Within PET-OMat-S (machine-learned potential), the (001) surface of MnTe2 in Pa-3 (12.8 Å film) is found to have a surface energy of 0.52 J/m².
Si substituting for As (site 2 of 6) in GaAlAs2 in Cm (5.56% Si) was studied in LAK, where its calculated widest gap near the Fermi level equals 1.693 eV and its calculated gap between filled and empty levels equals 0.000 eV.
Hf3CN2 in No. 182 was studied in PBEsol, where its volume equals 11.6 Å³ per atom.
Within PBEsol, the CsCl-type PdMn(110) surface (13.0 Å thick film) (remark: not the ground state; doubtful: differences from other cells or methods may come from unequal k-meshes, smearings or other settings) is found to have a largest spin moment on one atom of 3.991 μB.